DFT results

Q: What does r2SCAN+rVV10 give for the reaction C7H15F3NSi* → CH2* + C6H13F3NSi* at a full inhibitor layer of (dimethylamino)dimethyl(3,3,3-trifluoropropyl)silane (bound by SiMe2(C2H4CF3)(NMe2) → SiC7H15NF3* + ½ H2; 2.0 per nm²) on clean (110) surface of molybdenum (1.54 nm² cell) (remark: the reference surface relaxed to a lower form)?
A: The Si-C distance at the transition state (a bond that the reaction breaks) is 2.09 Å, the lower bound on the transition state's imaginary frequency is 146 cm-1 and the zero-point correction to the activation barrier is -0.04 eV.